DFT results

MgZnO2 (#8), -2.4% uniaxial deformation along [010]
functional: r²SCAN
volume: 11.7 Å³/atom

antifluorite Na2S (Fm-3m), +0.8% biaxial strain in the (001) plane
functional: RPBE
remark: without LO-TO splitting
top optical phonon: 193 cm-1

BIn3As4 (#38)
functional: PBEsol
density: 5.620 g/cm³
mean distance to the nearest neighbour: 2.361 Å
lattice constant a: 4.064 Å
lattice constant b: 8.168 Å
lattice constant c: 11.66 Å
mean distance from the In site to its 4 nearest neighbours: 2.607 Å

MnP-type IrSi
functional: PBEsol
density of states within about 0.4 eV of the Fermi level: 0.378 states/eV per atom

SnGe (F-43m)
functional: WC
energy of formation: 0.02 eV/atom

ZnSnO3 (C2/m), at 1.5 GPa
functional: PBE
remark: doubtful: the differences between the cells may be largely numerical noise or rounding
hole mass (harmonic mean over directions): 3.040 m_e

Na3LiCl4 (#215)
functional: PBE
remark: without LO-TO splitting
top optical phonon: 295 cm-1

KAs4O6Br (P6/mmm)
functional: HSE06@PBE
calculated smallest direct gap: 4.250 eV

KScTi2O6 (#121)
functional: PW91
hole mass (harmonic mean over directions): 1.122 m_e

Mo4Se5S3 (#8)
functional: rev-vdW-DF2
calculated band gap: 0.83 eV

HfZr3O8 (Pmm2), +0.8% biaxial strain in the (100) plane
functional: PBEsol
energy relative to the unstrained cell: 1.115 meV/atom
mean in-plane stress, positive in tension: 2.314 GPa

Ga4TeSe3 (#156), under 1 GPa pressure
functional: PBE+D3(BJ)
hole mass (harmonic mean over directions): 0.137 m_e

Sc2Ge2Te5 (#164), +1.6% (0001) biaxial strain, out-of-plane dimension fixed
functional: rev-vdW-DF2
energy relative to the unstrained cell: 4.032 meV/atom
mean in-plane stress, positive in tension: 1.428 GPa

ZrTi4N5 (#71), (001)-plane biaxial strain: +1%
functional: GFN1-xTB (tight binding)
volume: 9.5 Å³/atom

Sn3SSe2 (#139)
functional: PET-OMat-S (machine-learned potential)
energy of formation: -0.43 eV/atom

RhPtPb4 (I422)
functional: PBE
bulk modulus: 77 GPa